We ran r²SCAN+U on the (11-20) face of WO<sub>3</sub> (space group R3) (remark: may be polar) and found that its surface formation energy is 0.8 J m-2.
We ran r²SCAN+rVV10 on the (110) face of CdBeS<sub>2</sub> (space group I-42d) and found that its surface formation energy is 0.7 J m-2.
We ran r²SCAN+rVV10 on the (10-1) face of Cs<sub>4</sub>Te<sub>2</sub>Se<sub>3</sub>S (space group P1) and found that its surface formation energy is 0.3 J m-2.
We ran DFT (r2SCAN) on the (10-2) face of Sb<sub>2</sub>O(SO<sub>4</sub>)<sub>2</sub> (space group C2/c) and found that its surface formation energy is 0.2 J m-2.
We ran r²SCAN+rVV10 on the (11-20) surface of Bi3ScS6 (space group R-3) and found that its surface formation energy is 0.4 J m-2.
We ran DFT (r2SCAN) on the (2-1-11) face of Mo<sub>2</sub>AlSi<sub>3</sub> (space group P3<sub>1</sub>12) and found that its surface formation energy is 2.3 J m-2.
When the (111) face of MgAuAl (space group P4/nmm) is calculated with DFT (r2SCAN), the surface formation energy is 0.8 J m-2.
We ran r²SCAN+rVV10 on the (10-13) face of MgAs<sub>2</sub>Cl<sub>2</sub> (space group P-3m1) and found that its surface formation energy is 0.6 J m-2.
When the (110) surface of HfCu (space group P4/nmm) is calculated with DFT (r2SCAN), the surface formation energy is 1.9 J m-2.
When the (0001) face of Hf<sub>2</sub>N (space group R-3m) is calculated with r²SCAN+rVV10, the surface formation energy is 2.3 J m-2.
We ran DFT (r2SCAN) on the (11-20) face of 4H-GaN and found that its surface formation energy is 2.0 J m-2.
We ran DFT (r2SCAN) on the (10-12) face of AlB2-type MgB<sub>2</sub> and found that its surface formation energy is 2.1 J m-2.
When the (001) surface of Ag2ZnGeS4 (space group I-42m) is calculated with DFT (r2SCAN) (remark: may be polar), the surface formation energy is 1.2 J m-2.
When the (211) face of chalcopyrite MgSnP<sub>2</sub> is calculated with r²SCAN+rVV10, the surface formation energy is 1.0 J m-2.
When the (0001) surface of MgSi9C9 (space group P3m1) is calculated with DFT (PBEsol), the surface formation energy is 2.0 J m-2.
When the (001) face of Na<sub>7</sub>Ge<sub>3</sub>Se<sub>7</sub> (space group P-1) is calculated with r²SCAN+rVV10, the surface formation energy is 0.3 J m-2.
When the (100) face of Sr<sub>4</sub>Ag<sub>2</sub>HgCd<sub>3</sub>V<sub>6</sub>O<sub>24</sub> (space group C2/c) is calculated with DFT (r2SCAN) (remark: may be polar), the surface formation energy is 0.8 J m-2.
When the (101) face of Ta<sub>3</sub>SeS<sub>8</sub> (space group P2<sub>1</sub>/m) is calculated with r²SCAN+rVV10, the surface formation energy is 0.3 J m-2.
When the (10-12) face of DyNbB<sub>4</sub> (space group P6/mmm) is calculated with DFT (PBEsol), the surface formation energy is 2.8 J m-2.
When the (110) face of HfTa<sub>2</sub>O<sub>6</sub> (space group P4<sub>2</sub>/mnm) is calculated with DFT (r2SCAN), the surface formation energy is 1.0 J m-2.
When the (112) face of LiCo<sub>3</sub>Ni<sub>4</sub>Si<sub>14</sub> (space group C2/m) (no spin) is calculated with DFT (r2SCAN), the surface formation energy is 1.2 J m-2.
When the (110) face of double perovskite Ba<sub>2</sub>ErRuO<sub>6</sub> is calculated with DFT (r2SCAN), the surface formation energy is 1.6 J m-2.
When the (100) face of Lu<sub>3</sub>B<sub>5</sub>O<sub>12</sub> (space group Pmna) is calculated with DFT (r2SCAN), the surface formation energy is 1.4 J m-2.
We ran DFT (r2SCAN) on the (20-23) face of RuAs (space group P6<sub>3</sub>/mmc) (remark: perhaps lowered by a distortion) and found that its surface formation energy is 0.9 J m-2.